crystal	symmetry	system	method	remark	result
orthorhombic CuMgVO4	No. 63	Fe at the Mg position, in the growth environment that most promotes this defect	r2SCAN with HSE06 band edges	-	ΔEf(q = +1) with the Fermi energy at the VBM -0.67 eV; ΔEf(q = 0) with the Fermi energy at the VBM 0.55 eV
KLiPa2S5	I4/mcm	-	r2SCAN shifted to the HSE06 gap	-	direct-transition absorption coefficient α(589 nm) 9.1 per μm
rhombohedral CaFeTi(PO4)3	No. 161	calculated at 300 K	r2SCAN+U	-	frequency at 50% cumulative lattice thermal conductivity for 100 nm grains 82 cm^-1; frequency at 90% cumulative lattice thermal conductivity for 100 nm grains 285 cm^-1
cubic In3AlP4	No. 215	neutral In vacancy, In-rich	r²SCAN	ends as P on In's site beside a vacancy of P	formation enthalpy 4.4 eV